Simulation summary

| Crystal | Symmetry | Case | Method | Remark | Result | observed |
|---|---|---|---|---|---|---|
| AgBi2O3F | P21/m | - | HSEsol+SOC | - | calculated minimum direct band gap 2.928 eV; directionally averaged hole effective mass (harmonic mean) 1.136 m_0 | - |
| magnesium hafnium carbide MgHf2C | P63/mmc | Cd substitutional on Mg, 1 in 8 | AM05 | - | density of states within about 0.4 eV of the Fermi energy 0.640 states/eV per atom | - |
| CrAsSe | Pca21 | neutral missing Se atom, 24-atom cell, from the pure elements | PET-OMat-S (machine-learned potential) | - | formation energy E_f 2.62 eV | - |
| ordered InP0.4As0.2Sb0.4 | Cm | neutral In antisite on the P site, 30-atom cell | DFT-r2SCAN | - | mean outward relaxation of the nearest neighbours around the defect 0.155 Å; largest displacement of a host atom 0.262 Å | - |
| rhombohedral Sb2Te3 | R-3m | Nb substitutional on Sb, 1 in 14 | r2SCAN+rVV10 | - | a 4.274 Å; lattice constant c 30.79 Å; average distance from the dopant site to its 6 nearest neighbors 2.877 Å; lattice volume change on a per-atom basis -0.994 % | - |
| Co2AsTe2 | P63/mmc | freestanding sheet, 3 layers | vdW-DF3-opt2 | - | E_vac − EF 4.85 eV | - |
| Sc2NiAl8 intermetallic | P4/mmm | Ti substitutional on Sc, 1 in 8 | DFT-r2SCAN | - | a 4.099 Å; lattice constant c 10.66 Å; average distance from the dopant site to its 12 nearest neighbors 2.845 Å; lattice volume change on a per-atom basis -0.892 % | - |
| Ni6ZnAl8 intermetallic | R-3 | - | r2SCAN+rVV10 | - | density of states within about 0.4 eV of the Fermi energy 0.300 states/eV per atom | - |
| Mo4GaGeC2 | P-6m2 | Zn substitutional on Ge, 1 in 4 | DFT-PBEsol | - | substitution energy 0.23 eV | - |
| strontium sulfide SrS3 | Aea2 | (100)-oriented surface, 16.9 Å film | DFT (LDA) | - | valence band maximum below the vacuum level 4.60 eV | - |
| samarium thallium selenide SmTlSe2 | R-3m | (11-20)-oriented surface, 4.2 Å film | PBEsol+SOC | - | E_vac − EF 4.77 eV | - |
| ThNI | P4/nmm | - | rev-vdW-DF2 | - | a 4.108 Å; lattice constant c 9.211 Å; ρ 7.967 g/cm3; mean nearest-neighbour distance 2.735 Å; average nearest-neighbor distance around Th (CN = 4) 2.350 Å | a = 4.107, c = 9.242 Å (PbFCl type) |
| RbNaCuP | P21/m | neutral P vacancy, 32-atom cell | DFT-r2SCAN | doubtful: the result may have an error that comes from the set-up or the analysis | highest spin moment of any atom 0.032 Bohr magnetons | - |
| Pt2Ni2Cu2Al9 intermetallic | P-3m1 | neutral missing Al atom (next to 6 Al, 4 Cu and 1 Pt), 45-atom cell | rev-vdW-DF2 | - | density of states within about 0.4 eV of the Fermi energy 0.244 states/eV per atom | - |
| Ca3Rh8In intermetallic | R3m | - | HSEsol | - | density of states within about 0.4 eV of the Fermi energy 0.583 states/eV per atom | - |
| Ti7Co6 | R-3m | (10-11) surface, 8.3 Å film | DFT-HSE06 | - | density of states within about 0.2 eV of the Fermi energy 0.738 states/eV per atom | - |
| hafnium tantalum tin sulfide HfTaSn2S8 | C2/m | Sb substitutional on Sn, 1 in 4 | r2SCAN+SOC | doubtful: it includes the strain energy of another functional's geometry | substitution energy 1.24 eV | - |
| HfWTi2O8 | Cmmm | (100) surface, 9.9 Å film | HISS | doubtful: it includes the strain energy of another functional's geometry | surface formation energy 0.99 J/m² | - |
| RhPd4Zn5 intermetallic | P4/mmm | (101)-oriented surface, 8.9 Å film | HISS | - | density of states within about 0.2 eV of the Fermi energy 0.254 states/eV per atom | - |
| CuHf2Bi3 intermetallic | P-4m2 | Sb substitutional on Bi (8-fold site), 1 in 12 | DFT-r2SCAN | - | a 4.017 Å; lattice constant c 8.691 Å; average distance from the dopant site to its 8 nearest neighbors 2.887 Å; lattice volume change on a per-atom basis -0.718 % | - |
| Li2AuSn2 | I41/amd | - | DFT-r2SCAN | - | a 4.582 Å; lattice constant c 19.78 Å; ρ 7.171 g/cm3; mean nearest-neighbour distance 2.728 Å; min. internuclear distance 2.713 Å | - |
| silver gallium bismuth sulfide Ag3GaBi3S8 | R-3m | neutral Ag interstitial, 30-atom cell | DFT-r2SCAN | - | largest displacement of a host atom 0.567 Å | - |
| BaMg2Bi2 intermetallic | I4/mmm | (101)-oriented surface, 13.2 Å film | mBEEF | doubtful: it includes the strain energy of another functional's geometry | surface formation energy 0.49 J/m² | - |
| SnGe4Si9 | R3m | neutral Si antisite on the Ge site (next to 1 Si and 3 Sn), 42-atom cell | r2SCAN+SOC | - | density of states within about 0.4 eV of the Fermi energy 0.063 states/eV per atom | - |